First-principles data

| compound | space group | theory | ratio of the second-greatest to the greatest of the three principal plasma energies | share of sunlight that a flat surface absorbs [%] | transmittance of daylight through a film 10 nm thick [%] | plasmonic quality −ε1/ε2 at 633 nm | reflectance at 633 nm [%] | contrast of the reflectance between polarisations at 633 nm [points] |
|---|---|---|---|---|---|---|---|---|
| PtMn3Ti4 | #47 | r2SCAN | 0.82 | 42 | 19 | 0.00 | 55 | 3 |
| Pd2Se | #62 | r²SCAN+rVV10 | 0.94 | 38 | 27 | 0.30 | 58 | 9 |